Calculated properties

Calculations on iridium diffusion via vacancies in TiSi2 (space group Fddd) (begun from Ir on an Si site and an Si vacancy, lowest pair with Ir relocated to an Ti site, axis convention c > b > a) with RPBE on r²SCAN geometries (remark: the same calculation in r2SCAN missed its lab check) yield an extrinsic diffusion activation energy (fixed vacancy concentration) of 0.12 eV.